First-principles data

GGA-PBEsol gives TiTaMoRu3 in P3m1, No. 156 (remark: doubtful: the cell is unstable against strain in DFT) a c11 of 355.6 GPa, a c12 of 247.5 GPa, a c13 of 195.2 GPa, a c33 of 377.2 GPa and a c44 of -37.60 GPa. SOGGA gives CaMgAgEu in F-43m (remark: not the ground state) a formation energy of -0.1 eV/atom. r2SCAN meta-GGA gives CsRbCaBr4 in I4mm, No. 107 (remark: without LO-TO splitting) a maximum zone-center phonon frequency (no LO-TO splitting) of 225 1/cm. r²SCAN+SOC gives MgAg2Al2 in C2/m, No. 12 (under biaxial strain of +1.2% in the (001) plane) (remark: doubtful) a strain energy per atom of 1.926 meV atom⁻¹.